r2SCAN predicts that Cs2 K1 O4 Re1 (space group I-4) has an energy above hull of 8 meV/atom, a cohesive energy of 4.46 eV/atom, a density of 5.19 g/cm³ and a formation energy with spin-orbit coupling of -1.810 eV/atom.
r2SCAN gives Ba1 Ca2 Ge4 (space group Immm) a field gradient Vzz (Ba) of -4.72 ×10²¹ V/m², a field gradient's asymmetry (Ba) of 0.33, a quadrupole coupling size (Ba) of 26.9 MHz, a highest NQR line (Ba) of 13.7 MHz, a field gradient Vzz (Ca) of -0.22 ×10²¹ V/m² and a field gradient's asymmetry (Ca) of 0.98.